Computed values

VSn3S7Se (P3m1, trigonal), +2% (0001) biaxial strain, out-of-plane dimension fixed | DFT-LDA | density of states within about 0.4 eV of the Fermi energy: 0.319 states/eV per atom | spin polarisation of the electronic states near the Fermi level: 69.62 % | maximum atom-resolved spin moment: 1.605 μ_B
In2GaSbAs2 (Imm2, orthorhombic) | DFT (PBEsol) | formation energy per atom: -0.18 eV per atom
AsSbS3, free-standing 2D crystal | DFT (PBE) | formation energy per atom: -0.13 eV per atom
RhCu (P-6m2, hexagonal) | r2SCAN meta-GGA | Fermi-surface average of vF: 3.599 10⁵ m/s
Li6CdZn (R-3m, rhombohedral), (0001) plane strained biaxially by -2.4% | DFT (PBE) | density of states within about 0.2 eV of the Fermi energy: 0.427 states/eV per atom
TaAl (Pm-3m) | PET-OMAD-S (machine-learned potential) | formation energy per atom: 0.08 eV per atom [measured: TaAl (phase not stated): formation enthalpy = -19.2 kcal/mol (298 K)]
CdZnTeSe (R3m, rhombohedral), shear strain of +3.6% between the [1-100] and [0001] directions | GLLB-SC | calculated smallest direct gap: 1.458 eV
Ni4Ag5Sn3 (P3m1, trigonal) | SevenNet-0 (machine-learned potential) | formation energy per atom: 0.04 eV per atom
Nb2RuCu (P4/mmm, tetragonal) | rev-vdW-DF2 | volume: 15.4 A^3/atom
Cd3HgTe4 (Pm, monoclinic) | PBE+D4 | formation energy per atom: -0.29 eV per atom
KInP2S7 (C2, monoclinic), (001) plane strained biaxially by -0.75% | HSE06@PBE | calculated smallest direct gap: 3.107 eV
L12 PdCu3 (Pm-3m), -4.5% biaxial strain in the (001) plane | PBE+D2 | density of states within about 0.2 eV of the Fermi energy: 0.349 states/eV per atom | Fermi-surface average of vF: 7.151 10⁵ m/s